Simulation summary

At the MS1 level, gadolinium molybdate (P-421m, No. 113) (remark: doubtful: it includes the strain energy of another functional's geometry) shows a formation enthalpy of -2.6 eV/atom.
According to hybrid DFT (HSE06), Y2ZnGa3 (P3m1) (remark: doubtful: it includes the strain energy of another functional's geometry) has a formation enthalpy of -0.7 eV/atom.
According to hybrid DFT (HSE06), NbCo6Al5 (Cmmm) (remark: doubtful: it includes the strain energy of another functional's geometry) has a formation enthalpy of -0.4 eV/atom.
At the r2SCAN-L level, InAl3Ga2Se5S (Cm, No. 8) (remark: doubtful: it includes the strain energy of another functional's geometry) shows a formation enthalpy of -0.8 eV/atom.
According to OFR2, Ti2GaGe3 (Amm2) (remark: doubtful: it includes the strain energy of another functional's geometry) has a formation enthalpy of -0.5 eV/atom.
According to MACE-MPA-0 (machine-learned potential), Zr4V3N7 (R3m, No. 160) has a formation enthalpy of -1.4 eV/atom.
According to hybrid DFT (HSE06), RhPd4Ni4 (I4/mmm) (remark: doubtful: it includes the strain energy of another functional's geometry) has a formation enthalpy of -0.1 eV/atom.
At the mBEEF level, CdAs2 (Pna21) (remark: doubtful: it includes the strain energy of another functional's geometry) shows a formation enthalpy of -0.2 eV/atom. Experiment gives CdAs2 (tetragonal, I4122) a formation enthalpy of -17.5 kJ/mol (298 K).
According to r2SCAN+rVV10, Po2Bi2S (R-3m, No. 166) (remark: doubtful: it includes the strain energy of another functional's geometry) has a formation enthalpy of -0.3 eV/atom.
At the hybrid DFT (HSE06) level, In7N2PAs4 (Imm2, No. 44) shows a formation enthalpy of -0.1 eV/atom.
At the rVV10 level, TiMo4S8Se2 (Cm) shows a formation enthalpy of -0.9 eV/atom.
At the DFT (LDA) level, silicon monotelluride (Cmc21, No. 36) (remark: doubtful: it relaxed to a cell whose proportions differ from the given one's by over 8%) shows a formation enthalpy of 0.0 eV/atom.